rhombohedral CsTlAl2Cl8 (cesium thallium aluminum chloride) (#148) was studied in r²SCAN+SOC, where its spin-splitting energy ΔE (VB) equals 0.00 meV, its valence-band spin-splitting constant equals 0.00 eV Å, its energy separation of the spin-split conduction bands equals 0.00 meV and its spin-splitting coefficient α for conduction electrons equals 0.00 eV Å.
Within r²SCAN+SOC, triclinic CsGeTaS5 (#2) is found to have a spin-splitting energy ΔE (VB) of 0.00 meV, a valence-band spin-splitting constant of 0.00 eV Å, an energy separation of the spin-split conduction bands of 0.00 meV and a spin-splitting coefficient α for conduction electrons of 0.00 eV Å.
Within r²SCAN+SOC, monoclinic Th(AsO4)Br (#12) is found to have a spin-splitting energy ΔE (VB) of 0.00 meV, a valence-band spin-splitting constant of 0.00 eV Å, an energy separation of the spin-split conduction bands of 0.00 meV and a spin-splitting coefficient α for conduction electrons of 0.00 eV Å.
monoclinic BaSb2F8 (#12) was studied in r²SCAN+SOC, where its spin-splitting energy ΔE (VB) equals 0.00 meV, its valence-band spin-splitting constant equals 0.00 eV Å, its energy separation of the spin-split conduction bands equals 0.00 meV and its spin-splitting coefficient α for conduction electrons equals 0.00 eV Å.
Within r²SCAN+SOC, C15H16N4O (P-1) is found to have a spin-splitting energy ΔE (VB) of 0.00 meV, a valence-band spin-splitting constant of 0.00 eV Å, an energy separation of the spin-split conduction bands of 0.00 meV and a spin-splitting coefficient α for conduction electrons of 0.00 eV Å.
Within r²SCAN+SOC, Ba2Si (Fm-3m) is found to have a spin-splitting energy ΔE (VB) of 0.00 meV, a valence-band spin-splitting constant of 0.00 eV Å, an energy separation of the spin-split conduction bands of 0.00 meV and a spin-splitting coefficient α for conduction electrons of 0.00 eV Å.
Within r²SCAN+SOC, monoclinic K6OI2Cl2 (#12) is found to have a spin-splitting energy ΔE (VB) of 0.00 meV, a valence-band spin-splitting constant of 0.00 eV Å, an energy separation of the spin-split conduction bands of 0.00 meV and a spin-splitting coefficient α for conduction electrons of 0.00 eV Å.
t-barium tetrafluorostannate was studied in r²SCAN+SOC, where its spin-splitting energy ΔE (VB) equals 0.00 meV, its valence-band spin-splitting constant equals 0.00 eV Å, its energy separation of the spin-split conduction bands equals 0.00 meV and its spin-splitting coefficient α for conduction electrons equals 0.00 eV Å.
Within r²SCAN+SOC, trigonal CsRbSn2As2 (cesium rubidium tin arsenide) (#156) is found to have a spin-splitting energy ΔE (VB) of 68 meV, an energy separation of the spin-split conduction bands of 19 meV and a spin-splitting coefficient α for conduction electrons of 0.78 eV Å.
C10H20N2O3 (P1) was studied in r²SCAN+SOC, where its spin-splitting energy ΔE (VB) equals 1 meV and its energy separation of the spin-split conduction bands equals 0.00 meV.
monoclinic SrLu2F8 (strontium lutetium fluoride) (#12) was studied in r²SCAN+SOC, where its spin-splitting energy ΔE (VB) equals 0.00 meV, its valence-band spin-splitting constant equals 0.00 eV Å, its energy separation of the spin-split conduction bands equals 0.00 meV and its spin-splitting coefficient α for conduction electrons equals 0.00 eV Å.
orthorhombic LiCuThS3 (lithium copper thorium sulfide) (#63) was studied in r²SCAN+SOC, where its spin-splitting energy ΔE (VB) equals 0.00 meV, its valence-band spin-splitting constant equals 0.00 eV Å, its energy separation of the spin-split conduction bands equals 0.00 meV and its spin-splitting coefficient α for conduction electrons equals 0.00 eV Å.
orthorhombic Cs2NaAlP2 (cesium sodium aluminum phosphide) (#72) was studied in r²SCAN+SOC, where its spin-splitting energy ΔE (VB) equals 0.00 meV, its valence-band spin-splitting constant equals 0.00 eV Å, its energy separation of the spin-split conduction bands equals 0.00 meV and its spin-splitting coefficient α for conduction electrons equals 0.00 eV Å.
Zr2FePdBi2 (I-42d) was studied in r²SCAN+SOC, where its spin-splitting energy ΔE (VB) equals 0.00 meV, its valence-band spin-splitting constant equals 0.09 eV Å and its energy separation of the spin-split conduction bands equals 4 meV.
Within r²SCAN+SOC, Ba3GaSe4Cl (Pnma) is found to have a spin-splitting energy ΔE (VB) of 0.00 meV, a valence-band spin-splitting constant of 0.00 eV Å, an energy separation of the spin-split conduction bands of 0.00 meV and a spin-splitting coefficient α for conduction electrons of 0.00 eV Å.
monoclinic LiAlP2S6 (#15) was studied in r²SCAN+SOC, where its spin-splitting energy ΔE (VB) equals 0.00 meV, its valence-band spin-splitting constant equals 0.00 eV Å, its energy separation of the spin-split conduction bands equals 0.00 meV and its spin-splitting coefficient α for conduction electrons equals 0.00 eV Å.